Calculated properties

hexagonal BaCuP [P-6m2] by DFT (LDA) → lowest zone-center optical phonon frequency (negative if imaginary) 114.1 1/cm
LiCuHfBr6 [R3], +0.75% shear strain between [1-100] and [0001] by r2SCAN+D3(BJ) → lowest zone-center optical phonon frequency (negative if imaginary) 49.47 1/cm
BaBiBO4 [C2/m] by DFT (r2SCAN) → cell volume per atom 16 Å³ per atom
rhombohedral PdNiSn₄ [R-3m], at the lattice parameters of CoNiSn₄ by r2SCAN+rVV10 → near-Fermi-level density of states (DOS, window half-width ≈ 0.2 eV) 0.335 states/eV per atom
Cd4SSe2Te [Amm2] by BEEF-vdW → E_f -0.6 eV/atom
rhombohedral RbK₂LaBr₆ [R3] by hybrid DFT (HSE06) → calculated smallest valence-to-conduction band gap at the same k-point 5.804 eV
tetragonal Zn₄SSe₂Te [I-42m], -3% axial strain in the [001] direction by DFT (r2SCAN) → ΔE vs. the undeformed cell 3.198 meV atom⁻¹, longitudinal stress in uniaxial tension (+) or compression (−) -1.414 GPa
rhombohedral TlScTe₂ [R3m] by DFT (r2SCAN) → cell volume per atom 32 Å³ per atom
LiCuGa2Se3S [Cm] by r2SCAN+D3(BJ)-ATM → cell volume per atom 21 Å³ per atom
hexagonal Mo₄MgGeC₂ [P-6m2] by r2SCAN+SOC → cell volume per atom 14 Å³ per atom
orthorhombic CdZn₂SeTe₂ [Imm2] by DD-RSH-CAM → calculated smallest valence-to-conduction band gap at the same k-point 2.214 eV
tetragonal Cs₂AuH₅ [I4mm] by MGGAC → hole effective mass m_h* harmonically averaged over directions 1.705 mₑ
B4CO4 [I-4] by DFT (LDA) → E_f -2.1 eV/atom
tetragonal MgPb₂S₂Se [I4/mmm] by hybrid DFT (HSE06) → calculated energy gap 1.6 eV
Ca2O2Cl3 [C2/m] by MACE-MPA-0 (machine-learned potential) (remark: doubtful: it relaxed to a cell whose proportions differ from the given one's by over 8%) → Hill-averaged shear modulus G_H 10.85 GPa, Hill Young's modulus E_H 28.35 GPa, Poisson's ratio (Hill) 0.307, aggregate compressional wave velocity V_P 4.110 km s⁻¹, transverse sound velocity v_t of the polycrystalline aggregate 2.169 km s⁻¹, Θ_D (elastic) 255.8 K
tetragonal AlB₂P₂As [I-4m2], +3% biaxial strain in (100), no Poisson relaxation by hybrid DFT (HSE06) → calculated smallest valence-to-conduction band gap at the same k-point 1.457 eV